r²SCANh gives PS3F (space group Pc) a theoretical min. direct gap of 3.292 eV.

MACE-MPA-0 (machine-learned potential) gives tetragonal Ti2TaMo5 (space group I4/mmm) a volume per atom of 16.1 A^3/atom.

PBEsol predicts that cubic Ti3Al (space group Pm-3n) has a longitudinal wave velocity of the polycrystalline aggregate of 6.652 km s⁻¹, a vt (polycrystal) of 3.570 km s⁻¹ and a Debye temperature from elastic constants of 469.0 K. In the lab, Ti0.75Al0.25 (alloy, α2) shows a Debye temperature of 495 K (calorimetric, low-temperature calorimetry).

PET-OMat-S (machine-learned potential) predicts that orthorhombic Ti5Fe (space group Cmmm) has a wavenumber of the lowest-lying optical phonon at the Brillouin zone centre (negative if imaginary) of 108.5 cm⁻¹.

HSE06 predicts that trigonal In2AgAu3Sn3 (space group P3m1) (under +6.75% shear between [11-20] and [0001]) (remark: doubtful) has a DOS near EF (about ±0.2 eV) of 0.278 states/eV per atom.

evGW0@r²SCAN gives orthorhombic Al2Se3 (space group Pna2_1) (uniaxial [100] strain of +1.6%) a theoretical min. direct gap of 2.055 eV. Experimentally, unstrained Al2Se3 (defect wurtzite, P63mc) has a band gap of 3.1 eV (300 K).

HSE06 predicts that rhombohedral Al7Sb5As2 (space group R3m) (ε_biax = -2% in the (0001) plane) has a theoretical min. direct gap of 1.279 eV.

PBEsol gives monoclinic Zn2Si2Bi3Sb (space group C2) a wavenumber of the lowest-lying optical phonon at the Brillouin zone centre (negative if imaginary) of 32.96 cm⁻¹.